{"formula": "InAl2GaAs3Sb", "sg": "P1", "case": "P1 order with 58% unlike pairs", "xc": "LDA", "remark": "doubtful: it includes the strain energy of another functional's geometry", "energy relative to the Cm order with 54% unlike pairs [meV/atom]": 0.517}
{"formula": "YSc2AlN4", "sg": "Cm", "case": "Cm order with 46% unlike pairs", "xc": "SCAN", "remark": "doubtful: it includes the strain energy of another functional's geometry", "energy relative to the Cm order with 54% unlike pairs [meV/atom]": 25.95}